formula, space group, case, method, result
CdInPSe, -, "film, in (11-20) orientation,, around 8 Å in thickness, indices relative to the ordered structure's axes, outermost P exchanged for As", DFT-r2SCAN, calculated smallest direct gap 1.646 eV
NbIr, Pmma, "Zr substituting for Nb (site 1 of 2), 1 in 12", DFT (LDA), density of states within about 0.4 eV of the Fermi level 0.877 states/eV per atom